First-principles data

K6ZnBi5 (No. 59), after r2SCAN structural relaxation, unit cell with a < c < b by r2SCAN + SOC (remark: without dispersion, so weakly bound layers or chains may lie too far apart; its Fermi surface is small, so slight doping could change this greatly) -> G/A (ballistic) across (111) 0.0769 ×10¹⁵ S/m²
NaIrO3 (No. 63), after r2SCAN structural relaxation, unit cell with a < c < b by HSE06 -> G/A (ballistic) across (001) 0.384 ×10¹⁵ S/m², G/A (ballistic) across (100) 0.657 ×10¹⁵ S/m², G/A (ballistic) across (010) 0.0308 ×10¹⁵ S/m², G/A (ballistic) across (110) 0.629 ×10¹⁵ S/m², G/A (ballistic) across (101) 0.669 ×10¹⁵ S/m², G/A (ballistic) across (011) 0.317 ×10¹⁵ S/m²
lithium monoboride (No. 194) by r2SCAN + SOC (remark: not checked against measurements; the lattice has imaginary phonons at 295 K in one or more functionals) -> G/A (ballistic) across (0001) 0.759 ×10¹⁵ S/m², G/A (ballistic) across (10-10) 0.205 ×10¹⁵ S/m², G/A (ballistic) across (11-20) 0.209 ×10¹⁵ S/m², G/A (ballistic) across (10-11) 0.573 ×10¹⁵ S/m², average Sharvin conductance per unit area over all plane orientations 0.427 ×10¹⁵ S/m²
ScOsGe (No. 189), r²SCAN geometry by r2SCAN + SOC -> G/A (ballistic) across (0001) 0.394 ×10¹⁵ S/m², G/A (ballistic) across (10-10) 0.0613 ×10¹⁵ S/m², G/A (ballistic) across (11-20) 0.0614 ×10¹⁵ S/m², G/A (ballistic) across (10-11) 0.343 ×10¹⁵ S/m²
YRuSi (No. 62), r2SCAN-relaxed structure, b < a < c by PBEsol -> G/A (ballistic) across (111) 0.490 ×10¹⁵ S/m²
C14 Laves phase CsNa2 (P63/mmc), r2SCAN structure by PBEsol -> G/A (ballistic) across (0001) 0.182 ×10¹⁵ S/m², G/A (ballistic) across (10-10) 0.204 ×10¹⁵ S/m², G/A (ballistic) across (11-20) 0.205 ×10¹⁵ S/m², G/A (ballistic) across (10-11) 0.219 ×10¹⁵ S/m²
TiRuSi (No. 46), r²SCAN geometry, c < a < b setting by HSE06 -> G/A (ballistic) across (001) 0.134 ×10¹⁵ S/m², G/A (ballistic) across (100) 0.250 ×10¹⁵ S/m², G/A (ballistic) across (010) 0.0986 ×10¹⁵ S/m², G/A (ballistic) across (110) 0.231 ×10¹⁵ S/m², G/A (ballistic) across (101) 0.203 ×10¹⁵ S/m², G/A (ballistic) across (011) 0.135 ×10¹⁵ S/m²
LiSrGe2 (Pnma), r2SCAN structure, axes b < a < c by LAK -> G/A (ballistic) across (111) 0.271 ×10¹⁵ S/m²
YGe3 (No. 63), r²SCAN geometry, c < a < b setting by r2SCAN + SOC -> G/A (ballistic) across (001) 0.561 ×10¹⁵ S/m², G/A (ballistic) across (100) 0.543 ×10¹⁵ S/m², G/A (ballistic) across (010) 0.225 ×10¹⁵ S/m², G/A (ballistic) across (110) 0.537 ×10¹⁵ S/m², G/A (ballistic) across (101) 0.522 ×10¹⁵ S/m², G/A (ballistic) across (011) 0.554 ×10¹⁵ S/m²
BaPdSi3 (No. 107), r²SCAN geometry by PBEsol -> G/A (ballistic) across (001) 0.343 ×10¹⁵ S/m², G/A (ballistic) across (100) 0.536 ×10¹⁵ S/m², G/A (ballistic) across (110) 0.546 ×10¹⁵ S/m², G/A (ballistic) across (101) 0.518 ×10¹⁵ S/m², G/A (ballistic) across (111) 0.534 ×10¹⁵ S/m²
YIr2Si2 (No. 139) by HSE06 (remark: not checked against measurements) -> G/A (ballistic) across (001) 0.509 ×10¹⁵ S/m², G/A (ballistic) across (100) 0.365 ×10¹⁵ S/m², G/A (ballistic) across (110) 0.349 ×10¹⁵ S/m², G/A (ballistic) across (101) 0.393 ×10¹⁵ S/m², G/A (ballistic) across (111) 0.373 ×10¹⁵ S/m², average Sharvin conductance per unit area over all plane orientations 0.418 ×10¹⁵ S/m²
Ir2Si (No. 62), r2SCAN-relaxed structure, b < a < c by r2SCAN -> G/A (ballistic) across (001) 0.361 ×10¹⁵ S/m², G/A (ballistic) across (100) 0.468 ×10¹⁵ S/m², G/A (ballistic) across (010) 0.452 ×10¹⁵ S/m², G/A (ballistic) across (110) 0.457 ×10¹⁵ S/m², G/A (ballistic) across (101) 0.427 ×10¹⁵ S/m², G/A (ballistic) across (011) 0.445 ×10¹⁵ S/m²
YPb2 (Cmcm), r2SCAN structure, axes c < a < b by r2SCAN + SOC -> G/A (ballistic) across (111) 0.449 ×10¹⁵ S/m²
Ta2Be (No. 140), r²SCAN geometry by HSE06 -> G/A (ballistic) across (001) 0.635 ×10¹⁵ S/m², G/A (ballistic) across (100) 0.493 ×10¹⁵ S/m², G/A (ballistic) across (110) 0.508 ×10¹⁵ S/m², G/A (ballistic) across (101) 0.612 ×10¹⁵ S/m², G/A (ballistic) across (111) 0.592 ×10¹⁵ S/m²
LaPd2Si2 (I4/mmm) by PBEsol (remark: not checked against measurements) -> G/A (ballistic) across (001) 0.745 ×10¹⁵ S/m², G/A (ballistic) across (100) 0.541 ×10¹⁵ S/m², G/A (ballistic) across (110) 0.532 ×10¹⁵ S/m², G/A (ballistic) across (101) 0.603 ×10¹⁵ S/m², G/A (ballistic) across (111) 0.565 ×10¹⁵ S/m², average Sharvin conductance per unit area over all plane orientations 0.633 ×10¹⁵ S/m²
Ca2Pd2Cd (Immm), r2SCAN structure, axes a < b < c by LAK -> G/A (ballistic) across (111) 0.574 ×10¹⁵ S/m²